Calculated properties

* Ho2 O13 Te5 (#2): r2SCAN+rVV10 (remark: 4f levels left out) layer exfoliation energy 48.0 meV/Å², IP of the freestanding monolayer 5.82 eV, calculated ΔE (lowest direct gap − fundamental gap, free-standing 1L) 0.04 eV, calculated bandgap difference ΔE_g (isolated layer minus bulk crystal) 0.19 eV, vacuum potential step across an isolated monolayer 0.00 eV
* As1 Cl1 Te1 (#160): r2SCAN+rVV10 layer exfoliation energy 24.4 meV/Å²
* Ag1 Br2 F12 Nb2 (#2): rev-vdW-DF2 layer exfoliation energy 10.0 meV/Å², electron affinity χ of a free-standing layer 8.39 eV